crystal  symmetry  functional  ΔEf [eV atom⁻¹]  experiment
cubic Ba2BiGaO6  Fm-3m  r2SCAN  -2.16  -
monoclinic GdBiFe2O6  Pm  r2SCAN  -2.04  -
monoclinic Ti2Tc2C3  C2/m  r2SCAN  -0.53  -
rhombohedral ordered Ta0.75Nb0.25C  R-3m  r2SCAN  -0.68  -
tetragonal Y2Si2O7  P4_12_12  r2SCAN  -3.50  -
rhombohedral BaNiF6  R-3m  r2SCAN+rVV10  -2.82  -
orthorhombic IrPTe  Pbca  HSEsol  -0.70  -
hexagonal ordered CeTa1.5Nb1.5Se3S3  P-62m  r2SCAN  -1.42  -
hexagonal Cu3In  P6_3/mmc  r2SCAN  -0.01  -
cubic Os2ZrSn  Fm-3m  r2SCAN  -0.28  -
trigonal Li2PtC2  P-3m1  HSE06  -0.20  -
CsSrH3  Pm-3m  r2SCAN  -0.48  -
tetragonal YRhAl5  P4/mmm  r2SCAN  -0.66  -
hexagonal Rb4Cu6O5  P-62c  r2SCAN+U  -1.00  -
TmAsS  Pnma  r2SCAN  -1.77  -
orthorhombic CsPt9CuSiAs2  Amm2  r2SCAN  -0.40  -
(NOF2)(BF4)  P1  r2SCAN+rVV10  -1.67  -
hexagonal BaAgP  P6_3/mmc  r2SCAN+rVV10  -0.89  -
monoclinic AgCuHgZnBr6  C2  r2SCAN+rVV10  -0.58  -
rhombohedral InGeAsS  R3m  r2SCAN+rVV10  -0.35  -
trigonal BiSn3Te2  P-3m1  r2SCAN+rVV10  -0.08  -
tetragonal Ca5BiO5  P4/mmm  rev-vdW-DF2  -2.79  -
monoclinic Nb4C3O2  C2/m  r2SCAN  -1.29  -
tetragonal GeP  -  r2SCAN  0.08  GeP (C2/m): formation enthalpy -21 kJ/mol (298.15 K)